Computed values

| compound | symmetry | case | theory | remark | result |
|---|---|---|---|---|---|
| W2C | P-31m | interstitial Fe (Fe(i)) diffusion | DFT (r2SCAN) | - | Bader atomic charge of iron in the transition-state configuration 0.06 e; local magnetic moment on Fe in the transition state 1.91 Bohr magnetons; defect relaxation volume in the saddle-point configuration 11.8 Å^3; shortest Fe–C separation in the transition-state geometry 2.20 Å; shortest Fe–W separation in the transition-state geometry 2.27 Å |
| pristine β-Si3N4(0001) | - | Al atom (in C4H10AlO; bonded to O and C, and to 3 N of the surface) of the adsorbed product of the step AlMe2(OiPr) → AlMe(OiPr)* + Me*, adsorption density 0.67 nm⁻² | HSE06 ΔSCF on r2SCAN+rVV10 geometries | its lab check passed, but had no case like this; the surface is metastable, as it has a lower form; its calibration, in a metal, may not carry over; the product may have lower forms | Al 2p3/2 binding energy (referenced to the vacuum level of the adsorbate-free surface, calibrated to one measured line) 79.85 eV |
| α-cristobalite SiO2(101) slab bearing 4.9 single silanols (≡Si-OH) per square nanometer of surface | - | band of the O-H stretch of weakly hydrogen-bonded OH bonded to Si (the higher in wavenumber of 2 such; 2 modes per cell) at the reacting site before the step O-H* + SiH3(NiPr2) → O-SiH3* + HNiPr2, in-plane cell area of 1.6 nm² | rev-vdW-DF2 | such values missed their lab check in r2SCAN+rVV10 | harmonic freq. (intensity-weighted avg.) 3622 cm-1 |
| W(C6H6)* → W* + C6H6* on the W(110) surface | - | - | r2SCAN+rVV10//rev-vdW-DF2 | the same calculation in rev-vdW-DF2 missed its lab check; an adsorbate's ring lies on the surface, and has nearly left its metal | activation barrier relative to the adsorbed reactant 0.52 eV |
| CH3OH* → CH3O* + H* on Ir(211) precovered with 12.8 F/nm² | - | in-plane cell area 1.09 nm² | rev-vdW-DF2 | not checked against measurements; the layer rearranges into a higher form than its reference, and a lower one may exist | ΔE of reaction with adsorbates at infinite separation 1.22 eV |
| acetic acid-aided breaking of the Si-N bond in Si(NHSiH3)2F-NHSiH3, a cluster representing silicon nitride, by water in aqueous solution | - | microsolvated by 3 extra waters, 1 mol/L etchant, associative route | LC-ωPBE-D3(BJ)/SMD//B3LYP-D4 | this method missed its lab check; ωB97M-V's Si-N barriers are far below those from measured etch rates | free energy of activation ΔG_act (25 °C, max. rise from reactants or any prior minimum) 44.7 kJ mol⁻¹; log10 of the per-bond transition state theory rate in s⁻¹ at 25 °C in 1 M etchant 5.0 |
| reaction 2 Ni(iPr-dad)2(g) + 3/2 [Al(N(CH3)2)3]2(g) → Ni2Al3(s) + 9 CH3NCH2(g) + 8 CH3CCH(g) + 8 HCN(g) + 33/2 H2(g) | - | iPr-dad: 1,4-diisopropyl-1,4-diazabutadiene | rev-vdW-DF2 | this method missed its lab check, putting depositions too far uphill | ΔE_elec of reaction 45.62 eV; Gibbs free energy of reaction at 200 °C and 1 bar partial pressure of each gas 11.69 eV; Gibbs free energy of reaction at 300 °C and 1 bar partial pressure of each gas 5.80 eV; Gibbs free energy of reaction at 400 °C and 1 bar partial pressure of each gas -0.11 eV |
| BSG dielectric containing four boron atoms per 15 silicon atoms (represented by Si30B8O72) | - | reaction Si-O + NH3 → Si-NH2 + H-O of one molecule with one Si-O bond, single typical site: bond length 1.61 Å, Si under attack with 4 O neighbors, departing O with 2 Si neighbors and a bond angle of 144° | r2SCAN+rVV10 | this method missed its lab check on reaction energies; the glass is a bond-switching model | reaction energy ΔE referenced to the isolated molecule and the bare glass, negative if favorable 0.74 eV |
| amorphous In-Ga-O with In:Ga = 1:1 | - | O atom (of a hydroxyl; neighbours Ga at 1.92 Å (which has 4 O), Ga at 1.98 Å (4 O); H at 0.977 Å; 0.98 Å from the defect) at interstitial H (charge +1; as a hydroxyl; nearest metals Ga at 2.4 Å, Ga at 2.5 Å, Ga at 2.5 Å, Ga at 2.6 Å and In at 3.2 Å) | LAK ΔSCF on r2SCAN geometries | a learned potential made the glass; without the cell's charged background, about 0.2 eV higher per unit of positive charge | O 1s XPS binding energy shift vs. the mean over O atoms in the defect-free film 1.99 eV |
| 4H-SiC | P63mc | interstitial Ru, N↑ − N↓ equivalent to 1 μB at q = +1 and 0 μB at q = 0, higher-lying local minimum at q = 0 | DD-r2SCAN | one charge is never the lowest (negative U) | donor level (+/0) above Ev 2.80 eV; donor level (+/0) below Ec 0.71 eV |
| excess Fe atom dissolved in fluorosilicate glass (SiOF) at 7% F | - | q = +3 e, Fermi level in mid-gap, arithmetic mean over the global-minimum sites of the cells | HSE06 on r2SCAN geometries | not checked against measurements; the glass is a bond-switching model | incorporation energy relative to an isolated Fe atom 3.82 eV |
| amorphous In-Ga-Zn oxide (In:Ga:Zn = 5:1:6) | - | O atom (bonded to 1 In and 3 Zn; 3.21 Å from the defect) at an O vacancy holding one H (charge -1; as H on metal; the missing O was bonded to 1 In and 2 Zn; nearest metals Zn at 1.9 Å, Zn at 2.0 Å, In at 2.4 Å, In at 2.7 Å and Zn at 2.8 Å) | LAK on r2SCAN geometries | such values missed their lab check; a learned potential made the glass; metals trap two of the electrons, and in HSE06 such forms are almost never as stable as charge +1; the sign means little, as η is near 1 | C_Q(¹⁷O) 1.33 MHz |
| HfZrO4 | Pc | N on O's site next to Ta on Hf's site, polar orthorhombic phase, Hf and Zr in alternate (001) planes, charge -1, spin 1/2, on the O site with 2 Hf and 2 Zr at a mean 2.19 Å, about C1 symmetry, nucleus: Zr with 6 O at 2.07 to 2.28 Å and 1 N at 2.09 Å, 3.42 Å from the atom with the most spin | hybrid DFT (HSE06) | hardly checked against measurements for such a metal; the isotropic part lacks core polarization | axial hyperfine parameter b of ⁹¹Zr (defined by A∥ = a + 2b) 0.60 MHz |
| monoclinic ZrO2 | P21/c | Nb on Zr's site, charge -1, spin 1, about C1 symmetry, nucleus: Zr with 7 O at 2.07 to 2.26 Å, 3.43 Å from the atom with the most spin | PBEsol on HSE06 geometries | hardly checked against measurements for such a metal; the isotropic part is numerically unsure by about 3 MHz; the isotropic part lacks core polarization | ⁹¹Zr isotropic hyperfine coupling constant -4.18 MHz |
| hydrogen interstitial (H_i) in a-In-Sn-Zn-O with In:Sn:Zn = 1:1:1 | - | Q = +1, μ3-hydroxo, r(Zn–O) = 1.99, 2.28 Å, r(Sn–O) = 2.08 Å, shortest r(H···O′) = 1.56 Å | DFT (r2SCAN) | a learned potential made the glass; this method's wavenumbers just missed their lab check | calculated harmonic O-H stretch frequency 2695 cm-1; oxygen–hydrogen bond length 1.017 Å; Bader charge of the hydrogen atom 0.62 e |
| bare monoclinic HfO2(-111) | - | N atom (bonded to 2 C and Si, and to Hf of the surface; one of 2 alike) of intact adsorbed SiH(NMe2)3, coverage 0.76 per nm² | r2SCAN on r2SCAN+rVV10 geometries | - | N Bader charge (ground state) -1.46 e; Bader charge on N in the core-hole state, including the charge of the hole -1.29 e; increase in the adsorbate's Bader electron population with the core hole (an overestimate of the charge transfer) 0.19; spread of initial-state N 1s binding-energy shifts over like sites (maximum minus minimum) 0.30 eV |
| HCOO on Me-amd-precovered Rh(111) (2.5 Me-amd/nm²) | - | 1.57 nm² cell, Me-amd: N,N'-dimethylacetamidinate | optB88-vdW//rev-vdW-DF2 | the same calculation in rev-vdW-DF2 missed its lab check on clean surfaces | formation energy (gas-phase references: H2O, CH4, H2) 0.82 eV |
| an O vacancy with added 2 F near the interface of amorphous Al2O3 on monolayer MoS2 | - | 1.5 Å into the amorphous Al2O3 from interface 1 | HISS | one site in one model; includes a wider rearrangement of the stack; a lower structure may be missing; not checked against measurements | binding energy (positive if bound) relative to 2 free F atoms (Fermi level at the VBM of monolayer MoS2) 6.35 eV; binding energy (positive if bound) relative to 2 free F atoms (Fermi level at mid-gap of monolayer MoS2) 8.49 eV; binding energy (positive if bound) relative to 2 free F atoms (Fermi level at the CBM of monolayer MoS2) 10.64 eV |
| amorphous In-Ga-O with In:Ga = 2:1 | - | O atom (bonded to 1 In and 2 Ga; 2.71 Å from the defect) at interstitial H (charge -1; as H on metal; nearest metals Ga at 1.5 Å, In at 2.5 Å, Ga at 2.6 Å, Ga at 3.1 Å and In at 3.4 Å) | LAK on r2SCAN geometries | such values missed their lab check; a learned potential made the glass; usually not the lowest form at this charge; includes a lasting rearrangement of the glass | C_Q(¹⁷O) 5.57 MHz |
| α-quartz GeO2 | P3121 | P on the Ge site, defect charge +1, C2 point symmetry | RPBE at r2SCAN's lattice | - | ⟨d(P–O)⟩ over 4 O neighbors of the defect P 1.561 Å |
| Ge-substituted cubic BN (F-43m) ([Ge] = 2.7×10²¹ cm⁻³, 3.12% of N sites) | - | neutral dopants in a periodic supercell, lattice constants fixed at the undoped r2SCAN values, 3m site symmetry, without SOC | LAK on r2SCAN geometries | not checked against measurements; another form is close in energy, and other methods may prefer it | calculated mean energy of the lowest minority-spin Ge p level in the gap (above the valence band edge) 2.10 eV; calculated bottom of the lowest minority-spin Ge p level in the gap (above the valence band edge) 1.86 eV; calculated top of the lowest minority-spin Ge p level in the gap (above the valence band edge) 2.34 eV; filling of the lowest minority-spin Ge p level in the gap 100 %; share on Ge of the lowest minority-spin Ge p level in the gap 35 % |
| interstitial H near the interface of nitrided SiO2 on Si(110) | - | 9.4 Å on the Si side of interface 1, coordinated by 2 Si at charge +1 and by 1 Si at charge -1 | DFT (r2SCAN) | one site in one model; its depth differs with its charge; the same calculation in HSE06 missed its lab check | defect effective U parameter centered on charge state 0 -0.06 eV |
| AlN | - | C on the N site complexed with Mg on the Al site, charge -1, spin 1/2, about C3v symmetry, nucleus: N with 3 Al at 1.84 to 1.86 Å and 1 Mg at 2.01 Å, 3.34 Å from the atom with the most spin, mean of 3 alike | PBEsol on HSE06 geometries | - | isotropic hyperfine parameter A_iso of ¹⁴N 2.46 MHz; ¹⁴N dipolar HFCC A_dip (A∥ = A_iso + 2A_dip) 1.56 MHz; ¹⁴N nuclear quadrupole coupling constant -0.48 MHz; spin density integrated over the atom's Voronoi cell 0.029 electrons |
| an N vacancy with added 2 F near the interface of SiO2 on the polar faces of GaN | - | 1.3 Å into the GaN from interface 1, the Ga face, (0001), of GaN against SiO2 | hybrid DFT (HSE06) | one site in one model; the defect moves or rebonds away from this site; includes a wider rearrangement of the stack; a lower state of another sort isn't counted; its rebonding leaves an atom further out short of a bond; not checked against measurements | binding energy (positive if bound) relative to 2 separate atoms of interstitial F 4.9 Å into the GaN (Fermi level at the VBM of GaN) 7.91 eV; binding energy (positive if bound) relative to 2 separate atoms of interstitial F 4.9 Å into the GaN (Fermi level at mid-gap of GaN) 7.91 eV |
| one H sitting in an O vacancy of amorphous In-Si oxide having In:Si = 14:1 | - | site average, EF at the conduction-band edge, referenced to ½O2 and ½H2 | DD-PBE0 | a learned potential made the glass; not checked against measurements; some of its traps are shallow in r2SCAN, and may ionise in a larger cell; at some sites another trap is over 1 eV lower | E_f (q = -1) 4.60 eV |
| ZnGaInO4 | P2/m | Rh on the Ga site, Ga and Zn ordered in rows, charge -1, spin 1/2, about Cs symmetry, nucleus: Ga with 5 O at 1.87 to 2.15 Å, 5.51 Å from the atom with the most spin | DD-PBE0 on HSE06 geometries | - | CQ(⁶⁹Ga) 7.75 MHz; spin density integrated over the atom's Voronoi cell 0.001 electrons |
| rhombohedral YOF | R-3m | Pt on the Y site | DFT (r2SCAN) | - | platinum Bader net charge at a total defect charge of +3 2.02 e; platinum Bader net charge at a total defect charge of +2 1.85 e; platinum Bader net charge at a total defect charge of 0 1.16 e; platinum Bader net charge at a total defect charge of -1 0.82 e; platinum Bader net charge at a total defect charge of -3 -0.16 e |
| amorphous In-Ga-O with In:Ga = 1:5 | - | In atom (with a share of the trapped electrons; neighbours O at 2.07, 2.18, 2.23 and 2.50 Å; nearest metal Ga at 2.60 Å; 3.67 Å from the defect) at interstitial H (charge -1; as a hydroxyl; nearest metals Ga at 2.6 Å, In at 2.7 Å, Ga at 2.8 Å, Ga at 2.9 Å and Ga at 3.2 Å) | HSE06 on r2SCAN geometries | such values missed their lab check, which had only other elements; a learned potential made the glass; metals trap two of the electrons, and in HSE06 such forms are almost never as stable as charge +1; includes a lasting rearrangement of the glass | QCC C_Q for In-115 -428 MHz; electric-field-gradient (EFG) asymmetry η 0.20 |
| CaF2 | Fm-3m | Ba on Ca's site, with the pure elements as reservoirs | hybrid DFT (HSE06) | not checked against measurements | formation energy with the Fermi level at midgap 1.04 eV; stable charge state q at midgap EF 0.00 e; defect formation energy at the valence band maximum (q = 0) 1.04 eV; defect formation energy at the valence band maximum (q = -1) 10.45 eV |
| gas-phase oxygen transfer Mo(EtCp)2 + N2O → MoO(EtCp)2 + N2 | - | - | ωB97X-D3(BJ) | - | Hirshfeld charge q_Mo in reactant 1 0.36 e; reacting N-O bond distance in reactant 2 1.18 Å; Mayer bond order (MBO) of the reactive N–O bond in the second reactant 1.74; q(N) (Hirshfeld, reacting atom of reactant 2) 0.22 e |
| gaseous CrI2 | - | name: chromium diiodide | binary-encounter-Bethe (BEB) theory on G0W0 levels//ωB97X-D3(BJ) | not checked against measurements | Maxwellian EII rate coefficient at kT_e = 2 eV 8e-16 m³/s; Maxwellian EII rate coefficient at kT_e = 3 eV 5.7e-15 m³/s; Maxwellian EII rate coefficient at kT_e = 5 eV 3.1e-14 m³/s; Maxwellian EII rate coefficient at kT_e = 10 eV 1.3e-13 m³/s |
| bixbyite In2O3 | - | N on the O site, N↑ − N↓ equivalent to 1 μB at q = 0 and 0 μB at q = -1 | DFT (r2SCAN) | such values missed their lab check | Franck–Condon shift dFC in charge state 0, from the geometry of charge state -1 0.74 eV; S (q = 0, from the q = -1 geometry) 21; effective phonon energy at charge 0, 0/-1 configuration coordinate 29 meV; Franck–Condon shift dFC in charge state -1, from the geometry of charge state 0 0.93 eV; S (q = -1, from the q = 0 geometry) 23; effective phonon energy at charge -1, 0/-1 configuration coordinate 36 meV |